Simulation summary

the decomposition of chemisorbed or physisorbed CHCHCHCHC to surface-bound CCHCHCHC and H on Al/Ru-terminated RuAl(110) was studied in optB88-vdW//rev-vdW-DF2 (remark: not checked against measurements), where its energy change of the surface reaction, each species adsorbed on its own equals -0.60 eV.

Vanadium at the indium position in ordered In$_{0.125}$Al$_{0.875}$N (space group No. 8) (chemically ordered alloy) was studied in r2SCAN, where its Q$_{Bader}$(V), q = +2 equals 2.03 e, its Q$_{Bader}$(V), q = +1 equals 1.88 e and its Q$_{Bader}$(V), q = 0 equals 1.66 e.

Vacancy-mediated lithium diffusion in vanadium nitride (VN) (space group No. 187) (on the V sublattice, in a pair with one V vacancy) was studied in RPBE on r2SCAN geometries (remark: not checked against measurements; a structure wasn't relaxed in its final electronic state), where its vacancy–solute binding energy, positive for attraction equals 0.41 eV.

Within HSE06, interstitial H near the orthorhombic Hf$_{0.5}$Zr$_{0.5}$O$_{2}$(100)/amorphous Al$_{2}$O$_{3}$ interface (3.6 Å deep in the amorphous Al$_{2}$O$_{3}$ measured from interface #1, number of bonds: 1 to O for charge +1 e, 2 to Al for charge -1 e) (remark: one site in one model; this method missed its lab check) is found to have an isotropic H-1 hyperfine coupling constant of the atom with the largest spin density, charge state 0 of 1038.4 MHz.

Within LAK on r2SCAN geometries, a Zn atom (bonded to 5 O; to 6 O without the defect; 2.97 Å from the defect) at an O vacancy with one H 2.5 Å away (charge -1; as H on metal; the missing O was bonded to 2 Ga and 2 Zn; the metals nearest to the vacant site are Zn at 1.6 Å, Ga at 2.1 Å, Ga at 2.2 Å, Zn at 2.4 Å and Ga at 3.6 Å) in gallium zinc oxide (amorphous, 2 Ga per 1 Zn) (remark: such values missed their lab check; a learned potential made the glass; metals trap two of the electrons) is found to have a ⁶⁷Zn NQCC (C_Q) of 22.0 MHz.

Cr on Si's site in Ti3SiC2 (space group P63/mmc) was studied in optB86b-vdW on r2SCAN geometries (remark: not checked against measurements), where its defect formation energy of dissolved Cr, chemical potentials fixed by bulk Cr and bulk Si equals 2.22 eV.

Within HSE06-D3(BJ)//r2SCAN+rVV10, the etch step *Ga + *OH + HBr(g) → *Ga-Br + H2O(g) (HBr turning OH into H2O) on OH/H$_{2}$O-terminated GaN(0001) (3:1 ratio, one ligand on every top Ga) (1.05 nm² supercell) (remark: not checked against measurements; a higher saddle may lie on the way; other bonds change too; the polar slab has an unscreened field; the saddle covers only a later part of the step; the saddle may be that of another motion; the surface is metastable, as it has a lower form) is found to have an activation energy from the initial state of 0.29 eV and an energy of the TS referenced to the separated reactants of -0.68 eV.

Within r2SCAN ΔSCF on r2SCAN+rVV10 geometries, a Cl atom (bonded to W, and to Ru of the surface) of intact adsorbed WOCl4 on Ru(0001), with a quarter layer of O in hcp hollows (2×2) (coverage 0.99 per nm²) (remark: not checked against measurements; at best metastable, as a reacted form is lower) is found to have a Cl 2p3/2 binding energy shift relative to Cl bonded to W in gas-phase WOCl$_{4}$ (work function of the adsorbate-free surface added) of -2.71 eV, a Cl 2p3/2 BE shift, initial-state part (adsorbate-free surface WF added, reference: Cl bonded to W in gas-phase WOCl$_{4}$) of -0.34 eV and a Cl 2p3/2 BE shift due to final-state effects, referenced to Cl bound to W in WOCl$_{4}$ vapor (WF of the adsorbate-free surface added to the BE) of -2.37 eV.

MoOCl$_{4}$(a) → MoOCl$_{3}$(a) + Cl(a) on Si-terminated Mo$_{3}$Si(110) predosed to a coverage of 5.2 I atoms/nm² (supercell area of 1.35 nm²) was studied in optB88-vdW//rev-vdW-DF2 (remark: the same calculation in rev-vdW-DF2 missed its lab check on clean surfaces' barriers; any barrier to entering the layer is left out; only an estimate, as no saddle converged), where its transition-state energy referenced to the vapour-phase reactant equals -1.94 eV.

Within r2SCAN+rVV10, the reaction O-H* + O-Mg(C5H5)* → (O)2Mg* + CpH (later ligand exchange; following O-H* + MgCp2 → O-Mg(C5H5)* + CpH; the grafted Mg is bonded to two O and one OH of the surface) on hydroxylated monoclinic HfO$_{2}$($\bar{1}$11), with 2.3 terminal OH and 2.3 bridging OH per nm² (cell area 1.31 nm²) is found to have a ZPE correction to the activation barrier of -0.07 eV and a ΔZPE (reactants → separated products) of -0.01 eV.

Within DD-r2SCAN, B on C's site next to Be on C's site in C (space group Fd-3m) (in its lowest form at each charge) (remark: the pair may not be bound) is found to have a (-1/-2) CTL above the VBM of 3.48 eV, a pressure dependence of the (-1/-2) level above E$_{V}$, d(E$_{T}$ − E$_{V}$)/dP of 0 meV/GPa and a pressure coefficient of E$_{C}$ − ε(-1/-2) of 5 meV/GPa.

The etch step (*Ge)(*GeF)2GeF + H2O(g) → (*Ge)(*GeF)GeF(OH) + *GeHF (H2O breaking the Ge-Ge chain bond) on (110)-oriented germanium in which every top surface atom carries one F atom (cell area 1.36 nm²) was studied in transition-state theory on HSE06-D3(BJ)//r2SCAN+rVV10 with a ωB97M-V cluster correction (remark: r2SCAN+rVV10 missed its lab check on barriers), where its base-10 logarithm of the reaction rate in s⁻¹ per unoccupied site, starting from the gaseous reactant at 1 Torr and 25 °C equals -20.8, its base-10 logarithm of the reaction rate in s⁻¹ per unoccupied site, starting from the gaseous reactant at 1 Torr and 250 °C equals -11.2, its base-10 logarithm of the reaction rate in s⁻¹ per unoccupied site, starting from the gaseous reactant at 1 Torr and 600 °C equals -6.0, its decadic logarithm of the barrier-crossing rate constant in s⁻¹ from the adsorbed state at 25 °C equals -17.4, its decadic logarithm of the barrier-crossing rate constant in s⁻¹ from the adsorbed state at 250 °C equals -4.7 and its decadic logarithm of the barrier-crossing rate constant in s⁻¹ from the adsorbed state at 600 °C equals 2.0.

the reaction CoCp(CO)2* → Co(CO)2* + (Cp)* on Si-terminated CoSi2(111) precovered with 5.4 CH3 per nm² (supercell area of 1.49 nm²) was studied in harmonic transition-state theory on r2SCAN+rVV10//rev-vdW-DF2 (remark: the same calculation in rev-vdW-DF2 missed its lab check on clean surfaces' barriers; the surface itself rearranges; may be too fast, as any rise to the separated fragments isn't counted; DFT didn't follow the whole path), where its log₁₀ of the forward rate constant k$_{f}$ (s⁻¹) at 200 °C equals 9.7, its log₁₀ of the forward rate constant k$_{f}$ (s⁻¹) at 300 °C equals 10.5, its log₁₀ of the forward rate constant k$_{f}$ (s⁻¹) at 400 °C equals 11.1 and its log10 of the unblocked reaction probability per gas-surface encounter at 300 °C (no blocking by the layer) equals 0.0.

Within HSE06 on r2SCAN geometries, an O atom (bonded to 4 In; 3.85 Å from the defect) at an O vacancy holding one H (charge -1; as H on metal; the missing O was bonded to 2 In and 2 Zn; nearest metals Zn at 1.8 Å, In at 1.9 Å, In at 1.9 Å, Zn at 2.5 Å and Zn at 3.1 Å) in amorphous 5:1:6 indium-gallium-zinc oxide (remark: such values missed their lab check; a learned potential made the glass; the structure isn't a minimum in HSE06; metals trap two of the electrons, and in HSE06 such forms are almost never as stable as charge +1) is found to have a ¹⁷O quadrupolar coupling constant C_Q of -1.94 MHz.

An O atom (bonded to 1 In and 2 Ga at 1.84 to 2.15 Å) in indium gallium oxide (amorphous, 1 In per 5 Ga) (defect-free quenched configuration #7) was studied in HSE06 on r2SCAN geometries (remark: such values missed their lab check; a learned potential made the glass), where its ¹⁷O quadrupolar coupling constant C_Q equals 5.48 MHz.

An In atom (with a share of the trapped electrons; neighbours O at 2.12, 2.19, 2.19, 2.32 and 2.34 Å; nearest metal In at 2.87 Å; 2.07 Å from the defect) at an O vacancy holding one H (charge -1; as H on metal; the missing O was bonded to 3 In; nearest metals In at 1.8 Å, In at 2.1 Å, In at 2.7 Å, In at 3.5 Å and In at 3.6 Å) in amorphous In-Zn oxide (In:Zn = 2:1) was studied in HSE06 ΔSCF on r2SCAN geometries (remark: not checked against measurements; a learned potential made the glass; it may ionize in a larger cell; metals trap two of the electrons, and in HSE06 such forms are almost never as stable as charge +1; without the cell's charged background, about 0.2 eV higher per unit of positive charge), where its E$_{B}$(In 3d) − ⟨E$_{B}$(In 3d, defect-free film)⟩ equals -0.81 eV.

Within r2SCAN ΔSCF on HSE06 geometries, an O atom (bonded to 3 Zn at 1.84 to 2.28 Å and 1 In at 2.20 Å; 2.6 Å from the defect's centre; 2.8 Å into the amorphous InGaZn4O7 from the interface) at an O vacancy (charge +2; 2.2 Å into the amorphous InGaZn4O7 from the interface) in a stack of amorphous Al$_{2}$O$_{3}$ film on amorphous InGaZn$_{4}$O$_{7}$ (remark: atoms' shifts narrowly missed their lab check; one small model of the interface) is found to have an E$_{B}$ − ⟨E$_{B}$⟩ for O 1s (average taken inside the amorphous InGaZn$_{4}$O$_{7}$ without the defect) of 0.68 eV.

Within r2SCAN, Se-substituted cubic BN (F-43m) ([Se] = 5.3×10²¹ cm⁻³, 6.25% of N sites) (periodically doped with neutral impurities, r2SCAN cell parameters from before doping, excluding SOC) (remark: not checked against measurements) is found to have an E(lowest split CBM level, doped) − E$_{CBM}$(undoped) of -0.888 eV, an unfolded spectral weight of the lowest component of the split conduction band minimum of 31 %, an energy of the second-lowest split conduction-band-edge level in the doped crystal relative to the undoped edge of -0.154 eV and a spectral weight of the second-lowest level of the split conduction band edge of 66 %.

Within ωB97M-V/SMD//B3LYP-D4, the process Si(OH)$_{3}$(SiH$_{2}$CH$_{3}$) + H$_{2}$O$_{2}$ → Si(OH)$_{3}$(OSiH$_{2}$CH$_{3}$) + H$_{2}$O in the aqueous phase (pure water as a continuum only, non-dissociated solutes at 1 mol/L) (remark: checked against only a few measurements) is found to have a Gibbs free energy of reaction at 25 °C of -559.7 kJ mol⁻¹ and an electronic reaction energy of -577.3 kJ mol⁻¹.

Within PBEsol, a nitrogen antisite on the boron site paired with magnesium at the boron position in h-BN (space group No. 194) (q = 0, C1, experimental lattice constants) is found to have a minimum N-N bond distance at the defect site of 1.318 Å.

Within r2SCAN+rVV10, the reaction N-H* + SiMe(OMe)3 → N-SiMe(OMe)2* + MeOH (first ligand exchange) on β-Si$_{3}$N$_{4}$(0001) functionalized with 6.0 NH$_{2}$ and 6.0 NH per square nanometer (cell area 1.50 nm²) (remark: not checked against measurements) is found to have a reactant adsorption energy (negative if bound) of -0.69 eV, a reaction energy from separated reactants to separated products of -0.04 eV, a reaction energy ΔE from non-interacting reactants to adsorbed products, desorption not included of -0.25 eV and a desorption energy of the gas-phase product of 0.21 eV.

Within PBEsol on HSE06 geometries, Ge on Al's site next to Y on Al's site in α-Al2O3 (space group R-3c) (charge 0, spin 1/2, about C3 symmetry, nucleus: Y with 6 O at 2.07 to 2.27 Å, part of the defect, 2.98 Å from the atom with the most spin) (remark: this charge is never the stable one) is found to have a local spin population from Voronoi analysis of -0.001 electrons.

Within HSE06, bismuth at the magnesium position in MgAl$_{2}$O$_{4}$ spinel (space group No. 227) (remark: the carriers may be the host's own; a charge may not be stable) is found to have a highest stable defect charge state of 3 e.

Within r2SCAN+rVV10 with HSE06 band edges, antimony at the bismuth position in rhombohedral Bi$_{2}$Se$_{3}$ (dopant-favourable growth limit, (Δμ_Sb, Δμ_Bi) = (0, -0.37) eV with respect to the elements) (remark: the defect may not keep this charge in a larger cell; not checked against measurements) is found to have a defect formation energy of the +1 charge state for E$_{F}$ at the valence band edge of 0.32 eV.

A Si atom (in Cl5Si2; bonded to 3 Cl and Si) of the adsorbed product of the step S-H* + Si2Cl6 → S-Si(SiCl3)Cl2* + HCl (SiCl3 = trichlorosilyl) on zinc-blende ZnS(110) with as many H$_{2}$S as top-layer Zn, one in three dissociated to SH and H (coverage = 0.82/nm2) was studied in r2SCAN on r2SCAN+rVV10 geometries (remark: the surface is metastable, as it has a lower form; the product may have lower forms), where its ground-state QTAIM charge of Si equals 1.99 e, its final-state partial charge on Si from Bader analysis, including the charge of the core hole equals 1.35 e and its screening electrons gained by the adsorbate with the core hole (Bader count, which overstates charge transfer) equals 0.18.

Within DLPNO-CCSD(T)/CBS//B3LYP-D4 plus ωB97M-V/SMD solvation, the aqueous cleavage of the Si-Si bond of SiF$_{3}$-SiH$_{2}$BH$_{3}$⁻ (a cluster model of boron-doped silicon) by OH⁻ (with 3 extra explicit water molecules and 1 M etchant, via an associative route) (remark: this method missed its lab check; the change with temperature is unreliable; continuum solvation is poor at so high a charge) is found to have a log₁₀(k$_{TST}$/s⁻¹) per bond (80 °C, [etchant] = 1 M) of -5.3.

An O atom (bonded to 4 Zn at 1.95 to 2.02 Å) in indium zinc oxide (amorphous, 1 In per 2 Zn) (defect-free quenched configuration #4) was studied in HSE06 on r2SCAN geometries (remark: such values missed their lab check; a learned potential made the glass), where its ¹⁷O quadrupolar coupling constant C_Q equals -2.48 MHz.

Within r2SCAN on PBEsol geometries, random substitution of iridium by indium in Ir (space group No. 225) (concentration of 2.9 per 100 host sites) is found to have an approx. Ir share of PDOS(E$_{F}$) of 99 % and an approx. In share of PDOS(E$_{F}$) of 1 %.

An O atom (bonded to 3 Ga; 3.88 Å from the defect) at an O vacancy holding two H (charge +2; as one H on metal and a hydroxyl; the missing O was bonded to 2 Ga and 1 Zn; nearest metals Ga at 1.8 Å, Ga at 1.9 Å, Zn at 2.6 Å, Ga at 2.9 Å and Ga at 3.7 Å) in amorphous 1:4:1 indium-gallium-zinc oxide was studied in HSE06 on r2SCAN geometries (remark: such values missed their lab check; a learned potential made the glass), where its ¹⁷O quadrupolar coupling constant C_Q equals 6.19 MHz.

Si$_{2}$H$_{6}$* → 2 SiH$_{3}$* on Cl-precovered Rh(211) (5.6 Cl/nm²) (supercell area of 1.07 nm²) was studied in RPBE//rev-vdW-DF2 (remark: the path may rise further; any barrier to entering the layer is left out; only an estimate, as no saddle converged), where its transition-state energy referenced to the vapour-phase reactant equals 0.69 eV.

Within BEEF-vdW on rescaled rev-vdW-DF2 geometries, surface-bound atomic sulfur on palladium (111) (S areal density 1.7 nm⁻², minimum-energy site) (remark: the same calculation in rev-vdW-DF2 missed its lab check on pure metals) is found to have a S adsorption energy E$_{ads}$ referenced to gas-phase H$_{2}$S minus H$_{2}$ (negative values are exothermic) of -1.58 eV.

Within HSE06, phosphorus at the silicon position in sinoite (Si$_{2}$N$_{2}$O) (spin-polarized, total moment 1 μB at charge state 0 and 0 μB at charge state -1) (remark: one charge is never the lowest (negative U); it has rearranged away from the named sites; such energies were too low in their lab check) is found to have a vertical photoluminescence energy for electron capture at charge 0 of 0.27 eV, an E$_{abs}$ for electron photoemission to the conduction band from q = -1 (vertical) of 5.22 eV, a vertical emission energy for recombination of a valence band hole with the defect in charge state -1 of 1.38 eV and a vertical photoionization energy for hole emission from charge state 0 of 6.33 eV.